crystal; space group; system; theory; result
rhombohedral Ga4CdP4Se; R3m, rhombohedral; +1% uniaxial strain along [0001], other dimensions held; r²SCAN+SOC; "strain-induced change in total energy 1.129 meV/atom; tension-positive uniaxial stress 1.664 GPa"
herzenbergite (SnS); -; -3.6% biaxial strain in the (010) plane; r2SCAN; "strain-induced change in total energy 9.265 meV/atom; half-trace of the in-plane stress tensor (compression negative) -1.790 GPa"
tetragonal ordered GaP0.25As0.5Sb0.25; I-4, tetragonal; -1% uniaxial strain along [110]; PBEsol; "strain-induced change in total energy 0.802 meV/atom; tension-positive uniaxial stress -1.108 GPa"
delafossite CuYO2; R-3m, rhombohedral; -2% biaxial strain in the (11-20) plane; PBEsol; "strain-induced change in total energy 10.06 meV/atom; half-trace of the in-plane stress tensor (compression negative) -5.410 GPa"
orthorhombic ordered In0.2Ga0.8As0.4Sb0.6; Imm2, orthorhombic; +2% biaxial strain in the (001) plane, other dimensions held; MACE-MPA-0+D3(BJ) (machine-learned potential); "strain-induced change in total energy 7.534 meV/atom; half-trace of the in-plane stress tensor (compression negative) 2.107 GPa"
trigonal SnPb2Se2Te; P-3m1, trigonal; +3% biaxial strain in the (10-10) plane; SevenNet-0 (machine-learned potential); "strain-induced change in total energy 9.422 meV/atom; half-trace of the in-plane stress tensor (compression negative) 1.615 GPa"
trigonal Ga2InP3; P3m1, trigonal; -0.8% biaxial strain in the (0001) plane; GFN1-xTB (tight binding); "strain-induced change in total energy 1.338 meV/atom; half-trace of the in-plane stress tensor (compression negative) -1.174 GPa"
monoclinic Cd2KCsSPo2; Cm, monoclinic; +1.2% biaxial strain in the (001) plane; rev-vdW-DF2; "strain-induced change in total energy 0.958 meV/atom; half-trace of the in-plane stress tensor (compression negative) 0.339 GPa"